Calculated properties

FeCo$_{3}$Ni$_{2}$ (space group No. 25) by GGA-PBE -> net magnetic moment 1.5 μB/atom
BiCdSbO$_{6}$ (space group No. 149) by r²SCAN (remark: no self-trapped carrier was found) -> electron self-trapping energy 0.00 eV
CN|Si1Ge1Si1|F at −1.2% strain with 20×10¹² holes per cm² by VASP (PBE, rigid bands) -> Stark shift of the gap 19 meV, gate voltage -5.40 V, capacitance-equivalent thickness 1.78 nm
Cs$_{2}$PaF$_{7}$ (space group No. 15) by r²SCAN -> formation energy -3.8 eV/atom
NaMgIrH$_{6}$ (space group No. 216) by PET-MAD corrected by r2SCAN, by classical dynamics (remark: an upper limit) -> log10 of H's tracer diffusion coefficient (or its upper limit) at 600 K with 2% of its sites empty, in dynamics under a potential corrected by DFT -8.10 cm²/s, log ionic conductivity of H (or its upper limit) at 600 K with 2% of its sites empty -2.77 log₁₀ of S/cm
Be3HCO3(OH) (space group P1) by r²SCAN -> formation energy -2.0 eV/atom
CsLu$_{2}$In$_{8}$(001) surface (space group No. 123), alternative termination by GGA-PBE -> surface energy 0.3 J/m2
Tb$_{2}$ThNi$_{2}$ (space group No. 12) by BEEF-vdW -> volume 24 Å³/atom